DFT results

We ran GGA-PBEsol on zirconium chromium nitride (ZrCrN₂) (space group #123) (+0.75% (001) biaxial strain) and found that its strain perpendicular to the (001) plane is -0.240 %.
We ran GGA-PBE on NaLi2CuTiSe4 (space group P-42m) (-3% biaxial strain in the (001) plane) and found that its strain perpendicular to the (001) plane is 1.991 %.
When intermetallic FeCu₃ (space group #123) (+2.4% (001) biaxial strain) is calculated with GGA-PBEsol, the strain perpendicular to the (001) plane is -3.338 %.
We ran GGA-PBE on ordered Cd₀.₂Zn₀.₈Te (space group #119) (+0.5% (001) biaxial strain) and found that its strain perpendicular to the (001) plane is -0.557 %.
When strontium ruthenium oxide (SrRuO₃) (space group #140) (+2.25% (001) biaxial strain) is calculated with GGA-PBEsol, the strain perpendicular to the (001) plane is -3.113 %.
We ran GGA-PBE on lithium copper indium selenide (LiCuIn₂Se₄) (space group #82) (-2.4% (001) biaxial strain) and found that its strain perpendicular to the (001) plane is 2.782 %.
We ran GGA-PBEsol on intermetallic Mn₃Sn (space group #139) (+1.2% (001) biaxial strain) and found that its strain perpendicular to the (001) plane is -1.230 %.
We ran GGA-PBE on LaPd2Si2 (space group I4/mmm) (-0.75% biaxial strain in the (001) plane) and found that its strain perpendicular to the (001) plane is 0.750 %.
We ran GGA-PBE on cobalt nickel silicide (CoNi₄Si₁₀) (space group #139) (+2% (001) biaxial strain) and found that its strain perpendicular to the (001) plane is -2.714 %.
When intermetallic PtNiCu₆ (space group #123) (+3% (001) biaxial strain) is calculated with GGA-PBE, the strain perpendicular to the (001) plane is -4.808 %.
We ran GGA-PBE on ordered Zr₀.₇₅Ti₀.₂₅O₂ (space group #121) (+1.5% (001) biaxial strain) and found that its strain perpendicular to the (001) plane is -0.925 %.
We ran GGA-PBE on barium titanium tin oxide (Ba₂TiSnO₆) (space group #123) (-3% (001) biaxial strain) and found that its strain perpendicular to the (001) plane is 2.333 %.
When indium gallium phosphide (In₂GaP₃) (space group #119) (-1% (001) biaxial strain) is calculated with GGA-PBEsol, the strain perpendicular to the (001) plane is 1.028 %.
When defect chalcopyrite CdGa₂Se₄ (-2% (001) biaxial strain) is calculated with r²SCAN, the strain perpendicular to the (001) plane is 2.325 %.
When tungsten titanium oxide (WTiO₄) (space group #113) (+4.5% (001) biaxial strain) is calculated with GGA-PBEsol, the strain perpendicular to the (001) plane is -3.705 %.
We ran GGA-PBE on Ga₂AlPAs₂ (space group #119) (+1% (001) biaxial strain) and found that its strain perpendicular to the (001) plane is -0.878 %.
When ordered Ba₀.₅Sr₀.₅HfO₃ (space group #123) (-1% (001) biaxial strain) is calculated with GGA-PBE, the strain perpendicular to the (001) plane is 0.489 %.
We ran GGA-PBEsol on La2CoO4 (space group I4/mmm) (+2.4% biaxial strain in the (001) plane) and found that its strain perpendicular to the (001) plane is -1.940 %.
We ran GGA-PBE on antiperovskite ZnCNi₃ (+3% (001) biaxial strain) (remark: doubtful) and found that its strain perpendicular to the (001) plane is -1.860 %.
We ran PBE+D3(BJ) on AlPS₂Te₂ (space group #5) (+1.5% (001) biaxial strain) and found that its strain perpendicular to the (001) plane is -1.969 %.
When In₂AsN (space group #115) (-3% (001) biaxial strain) is calculated with r²SCAN, the strain perpendicular to the (001) plane is 3.944 %.
We ran r²SCAN on defect chalcopyrite HgGa2Se4 (space group I-4) (+1% biaxial strain in the (001) plane) and found that its strain perpendicular to the (001) plane is -1.173 %.
When PtS (space group P42/mmc) (+1% biaxial strain in the (001) plane) is calculated with GGA-PBEsol, the strain perpendicular to the (001) plane is -0.841 %.
When TaW₄GeSi₉ (space group #107) (-0.5% (001) biaxial strain) is calculated with GGA-PBE, the strain perpendicular to the (001) plane is 0.200 %.